Formula & Space group & Functional & Electrons per atom (filled shells, As 4p) & Band centre from the valence band top (filled shells, As 4p) [eV] & Electrons per atom (filled shells, O 2p) & Band centre from the valence band top (filled shells, O 2p) [eV] \\
\hline
Al2As2KNaO9 & Pnma & r²SCAN & 1.2 & -4.65 & 5.1 & -2.30 \\